Calculated properties

MgCuAl in P-62m | DFT-PBEsol | V/N: 16.1 A^3/atom
Ca2ZrMnO6 in Fm-3m | DFT-PBEsol (remark: not the ground state) | V/N: 11.8 A^3/atom